Calculated properties

| Crystal | Space group | Case | Theory | Lowest optical phonon frequency at Γ (imaginary shown as negative) [1/cm] |
|---|---|---|---|---|
| Ag2B | Pnnm, orthorhombic | - | PET-OMat-S (machine-learned potential) | 38.07 |
| Rb4Li2BiSb | Amm2, orthorhombic | -3% uniaxial strain along [001] | PET-OMat-S (machine-learned potential) | 39.41 |